Computed values

With SCAN, we obtain for alpha′-Ag3In (Pm-3m) (+2.4% uniaxial strain along [110], other dimensions held) a calculated electronic band gap of 0.00 eV.